{"formula": "tetragonal CuCdCa", "sg": "P4/nmm", "xc": "MACE-MPA-0 (machine-learned potential)", "compression modulus [GPa]": 39}
{"formula": "monoclinic MnCaSe2O8", "sg": "C2/m", "xc": "DFT-PBEsol", "remark": "without LO-TO splitting", "highest-frequency Γ mode without LO–TO splitting [cm⁻¹]": 905}
{"formula": "trigonal W7Ti2", "sg": "P-3m1", "xc": "HSEsol", "calculated energy band gap [eV]": 0.00}
{"formula": "cubic Co7Mn", "sg": "Fm-3m", "xc": "WC", "electronic density of states near the Fermi level (within about 0.2 eV) [states/eV per atom]": 1.426, "spin polarization ratio near the Fermi energy [%]": -32.14, "maximum site-projected spin moment [μB]": 2.479}